According to phonons alone in PBEsol, at 300 K, RbAlSn (P4/nmm, tetragonal) has an electron mean free path λ (300 K) of 8.7 nm.

According to phonons alone in PBEsol, at 300 K, Li₂NiH₄ (P4/mmm, tetragonal) has an electron mean free path λ (300 K) of 44.8 nm.